First-principles data

Within PBEsol, Li-site Pb in tetragonal Al2CuLiSe4 (No. 82) (1 out of 8) (remark: doubtful) is found to have an energy of substitution of 3.85 eV.

orthorhombic AlPd3Zn2Zr3 (No. 38) was studied in optB86b-vdW, where its average DOS within approximately ±0.4 eV of the Fermi level equals 0.686 states/eV per atom.

Within LDA, the (001) surface of Rb2ZrCl2I4 (C2/m) (19.2 Å film) is found to have an EA of 3.89 eV.

Within HSE06, the (0001) face of hexagonal manganese (No. 194) (15.9 Å thick) is found to have a calculated band gap of 0.00 eV. In the lab, bulk Mn (β, P4132) shows a band gap of 0 eV (metallic, no gap).

Within HSE06, the (100) surface of Sr2CoWO6 (I4/m) (11.0 Å film) (remark: not the ground state; doubtful: this k-mesh is coarse for a metal) is found to have an EA of 3.36 eV.

tetragonal CdCl2F2Rb2 (No. 139) was studied in PBEsol, where its compression modulus equals 27 GPa.

Zr-site Nb (site 1 of 2) in hexagonal HfMoN3Zr (No. 187) (1 out of 8) was studied in r2SCAN, where its average DOS within approximately ±0.4 eV of the Fermi level equals 0.497 states/eV per atom.

Within r2SCAN, La6In2N (Fm-3m) is found to have a length of lattice vector a of 10.30 Å, a ρ_calc of 6.547 g/cm³, an average nearest-neighbour interatomic distance of 2.762 Å and a min. internuclear distance of 2.511 Å.

Within HSE06, the (010) face of orthorhombic Au2SbSr2 (No. 71) (9.9 Å thick) (remark: doubtful) is found to have an average DOS within approximately ±0.2 eV of the Fermi level of 0.320 states/eV per atom.

The (010) surface of InNbO4 (P2/c) (17.4 Å film) was studied in r2SCAN, where its specific surface energy equals 0.90 J m-2.

Within MS2, the (010) face of monoclinic Al5As3Sb2 (No. 8) (4.2 Å thick) (remark: doubtful: it includes the strain energy of another functional's geometry) is found to have a specific surface energy of 0.64 J m-2.

Within r2SCAN, Na substituting for Hg in CuHg2GaSe4 (I-42m) (1 in 8) is found to have an energy of substitution of -1.12 eV.

BaPt2Ga2 (P4/nmm) was studied in MACE-MPA-0 (machine-learned potential), where its elastic modulus C44 equals 28.86 GPa, its isotropic Poisson ratio (VRH) equals 0.402, its v_L (polycrystal) equals 3.106 km/s, its transverse elastic wave velocity in the polycrystal equals 1.259 km/s and its Debye temperature (elastic) equals 152.3 K.

The (100) surface of AlBP2 (Pmn21) (5.2 Å film) was studied in HSE06, where its specific surface energy equals 0.88 J m-2.

Within HSE06, the (001) face of monoclinic Cd3Cl2O2 (No. 14) (6.0 Å thick) is found to have a valence band maximum below the vacuum level of 7.47 eV.

The (010) surface of Sc2S2Te (Immm) (10.1 Å film) was studied in PBEsol, where its EA equals 4.34 eV.

Within PBEsol, Zr5MnSb2 (I4/mcm) is found to have a compression modulus of 116 GPa.

Within HSE06, the (010) face of orthorhombic B4Zr3 (No. 71) (8.8 Å thick) (remark: doubtful: it includes the strain energy of another functional's geometry) is found to have a specific surface energy of 3.31 J m-2.

Within WC, orthorhombic Bi2S5TeY8 (No. 71) (remark: doubtful: it includes the strain energy of another functional's geometry) is found to have a ΔE_f of -1.67 eV per atom.

The (001) face of cubic RuSeTe (No. 198) (6.2 Å thick) was studied in LAK, where its valence band maximum below the vacuum level equals 4.99 eV.

Li-site Pd in rhombohedral FeLa2LiO6 (No. 148) (1 out of 4) was studied in r2SCAN (remark: not the ground state), where its M_tot per cell equals 15 μ_B and its highest spin moment of any atom equals 3.165 μ_B.

orthorhombic cobalt phosphoselenide (No. 61) was studied in SevenNet-0 (machine-learned potential), where its average volume per atom equals 14.9 Å3/atom.

The (101) face of tetragonal Fe2Mn5Ni3 (No. 123) (11.2 Å thick) was studied in HSE06 (remark: doubtful: it includes the strain energy of another functional's geometry), where its specific surface energy equals 1.50 J m-2.

Within r2SCAN, Ba4Mn3NiAs4N2 (P1) (remark: doubtful) is found to have a mean shortest distance from Mn to any other atom of 1.899 Å.

The (10-10) surface of CaCuBi (P63mc) (4.0 Å film) was studied in PBEsol, where its specific surface energy equals 0.82 J m-2.

The (001) surface of CaCo4Sn6 (I-42m) (4.6 Å film) was studied in HSE06, where its work function φ equals 4.50 eV.

Hf2ZnN (R-3m) was studied in PBEsol, where its minimum optical phonon frequency ω_min at the Γ point (imaginary modes negative) equals 115.2 cm^-1.

Within mBEEF, Se-site Br (next to 1 Ga and 3 Zn) in monoclinic AgGaSe4Zn2 (No. 6) (1 out of 16) (remark: doubtful: it includes the strain energy of another functional's geometry) is found to have an energy of substitution of 0.88 eV.

Sc4AuSe3 (P2/c) was studied in HSE06 (remark: doubtful: it includes the strain energy of another functional's geometry), where its ΔE_f equals -1.50 eV per atom.

monoclinic Al2As6BGaIn2 (No. 8) was studied in PBEsol, where its ΔE_f equals -0.16 eV per atom.

Within HSE06, the (11-20) face of hexagonal C2PSV4 (No. 187) (6.1 Å thick) is found to have an average DOS within approximately ±0.2 eV of the Fermi level of 0.594 states/eV per atom.

The (100) face of monoclinic PdPtZn4 (No. 12) (16.2 Å thick) was studied in HISS (remark: doubtful: it includes the strain energy of another functional's geometry), where its specific surface energy equals 0.98 J m-2.